DFT results

formula, symmetry, case, functional, remark, result
ordered Hf₀.₂₅Zr₀.₇₅GaSb, No. 107, -, HSE06, -, electronic DOS in a window of about ±0.4 eV centered on the Fermi energy 0.523 states/eV per atom
KTlSSe, No. 24, -, TASK, -, reciprocal of the direction-averaged inverse hole effective mass 0.855 m0
Sn₃Si₄C₃, No. 160, +2% (0001) biaxial strain, PBEsol, without LO-TO splitting, highest-frequency Γ mode without LO–TO splitting 838 cm-1
Ta₂O₃, No. 15, -, HSE12s+SOC, -, electronic DOS in a window of about ±0.2 eV centered on the Fermi energy 0.125 states/eV per atom
InAl4P4Sb, R3m, +1.5% uniaxial strain along [11-20], r2SCAN+D3(BJ)-ATM+SOC, -, computed band gap 0.35 eV
TiNi₂, No. 63, "ε_[010] = +1%, uniaxial", r2SCAN, -, cell parameter a 7.718 Å; b-axis length 4.503 Å; c lattice constant 4.192 Å; calculated density 7.533 g/cc; nearest-neighbor distance averaged over all atoms 2.450 Å; minimum first-shell coordination distance d_min of Ni 2.450 Å
VRuPtAu, No. 47, +1.5% (100) biaxial strain, r2SCAN, doubtful, longest center-to-vertex distance in the V coordination polyhedron 2.841 Å; strain along the (100) plane normal -1.692 %
HfRu₂In, No. 225, -, TM, -, V/N 16.4 Å^3/atom
ordered GaAs₀.₈Sb₀.₂, No. 160, -, r2SCAN, -, calculated density 5.342 g/cc; nearest-neighbor distance averaged over all atoms 2.468 Å; cell parameter a 4.075 Å; c lattice constant 49.94 Å; average distance from the Ga site to its 4 nearest neighbors 2.497 Å
ordered LiBa₀.₅Sr₀.₅As, No. 164, -, HSE06, -, computed smallest direct gap 1.689 eV
Ti₂CuNi₃Al₂, No. 115, -, r2SCAN, -, V/N 12.7 Å^3/atom
KBr₃ (potassium tribromide), No. 166, -, rSCAN, -, computed band gap 2.21 eV
Sn3Si7, R3m, -, MACE-MPA-0 (machine-learned potential), -, C44 25.10 GPa; Poisson's ratio (Voigt–Reuss–Hill average) 0.328; estimated Vickers hardness (empirical correlation) 4.331 GPa; longitudinal wave velocity of the polycrystalline aggregate 5.490 km s⁻¹; transverse elastic wave velocity in the polycrystal 2.775 km s⁻¹; Debye temperature from elastic constants 318.3 K
half-Heusler CuMgSb, F-43m, -, LAK, doubtful, electronic DOS in a window of about ±0.4 eV centered on the Fermi energy 0.105 states/eV per atom
ordered Cd₀.₅Hg₀.₂₅Zn₀.₂₅Se, No. 38, -, HSE06, -, computed smallest direct gap 1.091 eV; reciprocal of the direction-averaged inverse hole effective mass 0.234 m0
BaIrPdO₆, No. 149, -0.8% (0001) biaxial strain, BLYP, -, computed band gap 0.00 eV